Calculated properties

formula	space group	case	theory	remark	ΔH relative to P63/mmc [meV per atom]
hcp manganese	-	at 10 GPa, started as hcp	DFT-r2SCAN	doubtful: it includes the strain energy of another functional's geometry	-5.64
NbN	Fm-3m	at 1.5 GPa	WC	doubtful: it includes the strain energy of another functional's geometry	-21.57